## a free-standing (101) film of 6 cation layers cut from tetragonal (P42/nmc) Hf0.5Zr0.5O2, indexed on a 3.6 × 3.6 × 5.2 Å cell, Hf and Zr in alternate planes, with 2 H2O taken up on each face, doped with 1 Si for Hf per 45 Å² cell, dopants in the second cation layer at the face with the higher vacuum level before doping
PBEsol on r2SCAN+rVV10 geometries results
remark: not checked against measurements
Si solution energy E_sol (α-cristobalite as source, monoclinic HfO2 as by-product): 0.442 eV per Si